Simulation summary

* SnSSe, two-dimensional structure, at the lattice parameters of TiSSe: GGA-PBEsol (remark: doubtful) E_vac − E_CBM 4.55 eV
* Ge₂Sb₂Te₅ (Cm), +2.4% [010] uniaxial strain, lateral dimensions fixed: SevenNet-0 (machine-learned potential) strain energy 5.238 meV/atom, uniaxial stress (+ tensile, − compressive) 2.084 GPa
* Ta₃CrC₂ (P6₃/mmc): revTPSS density of electronic states g(E) within roughly 0.4 eV on either side of the Fermi level 0.566 states/eV per atom
* V2Ag5O6 (P-31m): PBE+U enthalpy of formation -1.25 eV per atom
* BaPbHf2O6 (Pmm2): MACE-MPA-0+D3(BJ) (machine-learned potential) shear modulus (VRH average) 84.08 GPa, VRH-averaged elastic modulus E 214.8 GPa, VRH Poisson's ratio 0.277, longitudinal wave speed cL in a polycrystal 5.470 km s⁻¹, speed of sound (shear waves, polycrystal) 3.036 km s⁻¹, Debye temperature (elastic) 412.7 K
* Mg₃Cd₄SeTe₆ (Cm): GGA-PBEsol enthalpy of formation -0.60 eV per atom
* NiAg₂ (Immm): GGA-PBE (remark: doubtful) density of electronic states g(E) within roughly 0.2 eV on either side of the Fermi level 0.598 states/eV per atom
* SnGe (I4̄m2), biaxial ε∥ = +1%, (110) plane: GGA-PBE perpendicular strain ε⊥ along the (110) normal -0.664 %